First-principles data

hybrid DFT (HSE06) predicts that Zr₂TiO₆(100) surface in P4₂/mnm, no. 136 (4.8 Å film) has a calculated bandgap energy of 5.45 eV.
hybrid DFT (HSE06) predicts that Pt₂PdGe₄(11-20) surface in R-3m, no. 166 (4.0 Å film) (remark: doubtful: it includes the strain energy of another functional's geometry) has a surface energy γ of 0.95 J/m².
hybrid DFT (HSE06) predicts that CoCu₂(11-20) surface in P-6m2, no. 187 (6.2 Å film) has a work function φ of 4.22 eV.
DFT-PBEsol predicts that Sr3AlO in Pm-3m has a compression modulus of 43 GPa.
r²SCAN+SOC predicts that La₃RhAl₃Sn₂ in P-62m, no. 189 has a mean density of states in a window of roughly ±0.2 eV centred on E_F of 0.374 states/eV per atom.
DFT (LDA) gives a Sn-on-Bi substitution (Sn_Bi) (next to 2 S and 4 Te) in a sheet of Bi₂Sb₄S₄Te₅ (1 in 4) (remark: doubtful) a net spin magnetization integrated over the cell of 0.000 μ_B and a maximum local spin moment of 0.000 μ_B.
MS0 predicts that Mg₄HfZr₃Rh₄Ga₄ in P-43m, no. 215 has a mean atomic volume of 16.8 Å^3/atom.
DFT (r2SCAN) gives Br substituting for Cl in a sheet of TaGaOCl4 (1 in 16) a CBM depth below vacuum of 4.98 eV.
DFT-PBEsol gives CuZrF₆(001) surface in C2/m, no. 12 (4.1 Å film) a maximum local spin moment of 0.738 μ_B.
DFT-PBEsol gives Bi₅Sb₇(010) surface in Cm, no. 8 (13.2 Å film) (remark: doubtful: the cells may differ in a second way, such as a distortion that only some of them made, so their differences needn't come from the stated change) a CBM depth below vacuum of 4.23 eV.
DFT (r2SCAN) predicts that V₄Pd(100) surface in Fmmm, no. 69 (10.7 Å film) has a surface energy γ of 2.54 J/m².
Measurements on CaWO4 (tetragonal, I41/a) find a bulk modulus of 77.28 GPa (295 K, Hill average of measured adiabatic single-crystal elastic constants). DFT (r2SCAN) gives CaWO₄ in P2/c, no. 13 a compression modulus of 84 GPa.
DFT (r2SCAN) gives La₃Ti₂N₆(101) surface in I4/mmm, no. 139 (3.9 Å film) a surface energy γ of 1.18 J/m².
rVV10 predicts that CdSnAt₄ in P2₁/m, no. 11 has a mean atomic volume of 41.7 Å^3/atom.
PET-OMat-S (machine-learned potential) predicts that InGa₂As₂Sb in Cm, no. 8 has a mean atomic volume of 27.7 Å^3/atom.
hybrid DFT (HSE06) predicts that ScNi₃Ga₂ in P6₃/mmc, no. 194 has a mean density of states in a window of roughly ±0.4 eV centred on E_F of 0.341 states/eV per atom.
r²SCAN-L gives Sc3C2Sb in P63/mmc a mean density of states in a window of roughly ±0.4 eV centred on E_F of 0.568 states/eV per atom.
DFT (r2SCAN) predicts that BaCuO₂ in P3₁21, no. 152 has a mean density of states in a window of roughly ±0.4 eV centred on E_F of 0.522 states/eV per atom.
v2-sregTM predicts that MgLa₂(100) surface in Cmcm, no. 63 (3.8 Å film) has a calculated bandgap energy of 0.00 eV.
DFT (r2SCAN) predicts that a neutral In vacancy (site 4 of 4) in In4P3As in P3m1 (32-atom cell) has a mean outward displacement of first-shell atoms from the defect site of -0.162 Å and a maximum host-atom displacement of 0.378 Å.
DFT (r2SCAN) gives CoCrP₂(001) surface in P2₁/m, no. 11 (11.6 Å film) a mean density of states in a window of roughly ±0.2 eV centred on E_F of 0.779 states/eV per atom.
DFT (r2SCAN) predicts that a neutral Ga-on-In antisite (Ga_In) in ScInGa₂N₄ in R-3m, no. 166 (32-atom cell, from the pure elements) has a formation energy of -0.47 eV.
hybrid DFT (HSE06) predicts that the (110) surface of MnFeAl2 in Fm-3m (4.1 Å film) (remark: doubtful) has a work function φ of 4.32 eV.
optB86b-vdW predicts that MoPd₅CuAg in Fmm2, no. 42 (remark: doubtful: it includes the strain energy of another functional's geometry) has a formation energy referenced to the I4/mmm phases of MoPd₅Ag₂ and MoPd₅Cu₂ of 16.39 meV atom⁻¹.